Computed values

According to ωB97M-V//ωB97X-D3(BJ), gaseous ZrF(NMe2) (name: (dimethylamido)fluorozirconium) (remark: a ground state's spin is unsure) has an energy change of the cation on relaxation from the neutral geometry of -0.22 eV and an E(anion//anion) − E(anion//neutral) of -0.06 eV.

At the r2SCAN+rVV10 level, a surface Al atom (bonded to 5 O; 1.4 Å below the adsorbate-free surface's top heavy atom) beside intact adsorbed SnF4 on hydroxylated α-Al2O3(0001), with 15.3 bridging OH per nm² (coverage 0.73 per nm²) (remark: at best metastable, as a reacted form is lower; a bond of the surface opens) shows a smallest bond length d(Al–O) of 1.78 Å and a largest bond length d(Al–O) of 1.91 Å.

At the r2SCAN meta-GGA level, substitutional Si on the Ag site at the maximum of the generalized stacking fault energy (GSFE) curve for 1/6[112̄] slip on the (111) plane in cubic silver (space group Fm3̄m) (remark: not checked against measurements) shows an E_seg at the site nearest the fault plane, negative for binding of -0.039 eV and a change in fault energy per 1% of sites, estimated for a dilute random solid solution of -1.7 mJ/m².

At the ωB97X-D3(BJ) level, the gas-phase reaction MoOF4 + HOSiH2OSiH2OH → MoO(OSiH2OSiH2OH)F3 + HF (second reactant: a molecular model of a pair of neighbouring silanols; surface modeled: silica) shows a H-O Mayer bond order (longer reacting bond in the second reactant) of 0.93.

At the rev-vdW-DF2 level, the cyclo[C(CCH)CCHCHCH] surface species on iridium (211) shows a total net Bader charge summed over the adsorbate atoms of -0.69 e, a ΔΦ upon adsorption (1 adsorbate per 1.09 nm²) of -0.76 eV and a wavenumber of the stiffest harmonic adsorbate mode of 3101 cm^-1.

At the r2SCAN+rVV10 level, wurtzite-structure AlN containing 2.08 at.% lithium and 4.17 at.% titanium relative to total cations (zero external stress, random alloy modelled by one Al₄₅Ti₂LiN₄₈ SQS) shows an effective coordination number of N of 4.0 and an average bond length l_av of N of 1.892 Å.

At the PBEsol on HSE06 geometries level, Cr on In's site in bixbyite In2O3 (space group Ia-3) (charge 0, spin 3/2, on the In site with 6 O at a mean 2.18 Å, about S6 symmetry, nucleus: In with 6 O at 2.13 to 2.24 Å, 3.81 Å from the atom with the most spin, mean of 6 alike) (remark: the isotropic part lacks core polarization) shows an isotropic part of the ¹¹⁵In hyperfine interaction of 7.63 MHz and a b(¹¹⁵In) (A∥ = a + 2b) of 0.45 MHz.

According to RPBE//rev-vdW-DF2, MoO₂(NH)Br* + H* → MoO₂(NH)* + HBr* on the Mo/N-terminated β-Mo₂N(001) surface (remark: the program warned about an electronic state; only an estimate, as no saddle converged) has a transition-state energy relative to the separately adsorbed reactants of 2.73 eV.

According to rev-vdW-DF2//r2SCAN+rVV10, CoCp(CO)2 adsorbed on Ge(100)-(2×1), with one Cl on each dimer atom (coverage 0.78 per nm², intact) (remark: not checked against measurements) has an adsorbate binding energy E_b (more negative = stronger binding) of -0.42 eV.

According to scalar-relativistic MP2, a two-atom system of uncharged Br and Nb in free space (lowest electronic state found, classical scattering, repulsive part of the potential, vs. center-of-mass energy) (remark: not checked against measurements; less sure, as one determinant describes the pair poorly) has a diffusion cross-section Q⁽¹⁾ at E = 100 eV of 4.74 Å², a diffusion cross-section Q⁽¹⁾ at E = 300 eV of 2.95 Å², a diffusion cross-section Q⁽¹⁾ at E = 1000 eV of 1.55 Å² and a diffusion cross-section Q⁽¹⁾ at E = 3000 eV of 0.822 Å².

At the r2SCAN+rVV10 level, lutetium-doped AlN, hexagonal BN-like polymorph with planarity enforced, 16.7% cation-site doping (ε_xx = ε_yy = 0% referred to the wurtzite phase's (0001) plane, one SQS realization, Al₄₀Lu₈N₄₈) (remark: not checked against measurements) shows a unit-cell parameter a of 3.207 Å and a cell length c of 4.563 Å.

According to r2SCAN meta-GGA, an O atom (bonded to 2 In and 1 Ga; 3.33 Å from the defect) at an O vacancy holding one H (charge +1; as H on metal; the missing O was bonded to 1 In and 2 Ga; nearest metals Ga at 1.7 Å, In at 2.0 Å, Ga at 2.8 Å, Ga at 2.9 Å and Ga at 3.3 Å) in amorphous In-Ga-Zn-O (In:Ga:Zn = 2:3:1) (remark: such values missed their lab check; a learned potential made the glass) has a C_Q (e²qQ/h) of ¹⁷O of 5.58 MHz and an electric field gradient asymmetry parameter of 0.44.

At the rev-vdW-DF2 level, a single copper solute atom on a substitutional site 2.1 Å below the (110) surface of molybdenum (remark: this method missed its lab check on pure metals) shows a formation energy of substitutional Cu on the Mo site (referenced to the elemental solids) of 1.12 eV and an energy of segregation from the corresponding site 4.4 Å deep to this site (negative if favorable) of 0.04 eV.

At the r2SCAN+rVV10 level, a free-standing (010) film of 6 cation layers cut from non-polar orthorhombic (Pbcn) ZrO2 (indexed on a 5.0 × 5.6 × 5.2 Å cell, bare) (remark: not checked against measurements; the Pbcn crystal isn't quite a minimum; the film left that phase as it relaxed, and what it became depends on the search) shows an average surface M–O_2c bond length of 2.03 Å, a mean Bader charge of 2-coordinate oxygen at the surface of -1.27 e, an average surface M–O_4c bond length of 2.26 Å and a mean Bader charge of 4-coordinate oxygen at the surface of -1.34 e.

According to B3LYP-D4/C-PCM with no outer waters, the monoanion [WO₂F₂(OH)(H₂O)]⁻ in water solution (singlet with a distorted octahedral ligand arrangement) has a shortest W–F bond length of 1.952 Å, a max. W-F bond distance of 2.014 Å, a shortest bond length from W to oxo of 1.739 Å, a longest bond length from W to oxo of 1.748 Å, a d(W–OH) of 1.947 Å and a W–O_w bond distance of 2.417 Å.

At the r2SCAN+rVV10 on rev-vdW-DF2 geometries level, one sodium atom on an unsupported 1H-TaS₂ monolayer with a pair of sulfur vacancies stacked directly above one another in the two faces (remark: this method missed its lab check; noisy, as this method makes the sheet falsely magnetic) shows a binding strength at the deepest site, measured from the isolated atom (positive if bound) of 2.88 eV, a transition-state energy relative to the isolated atom, for passage through the sheet of 0.49 eV, an energy at the most stable site relative to an adatom on the pristine sheet of 0.21 eV and an energy of the penetration transition state referenced to the adatom on the pristine sheet of 3.57 eV.